Compound & Symmetry & Functional & Calculated widest gap near the Fermi level [eV] & Calculated gap between filled and empty levels [eV] \\
\hline
In$_{3}$GaSe$_{3}$S & P3m1, No. 156 & PBE+D3(BJ) & 0.494 & 0.494 \\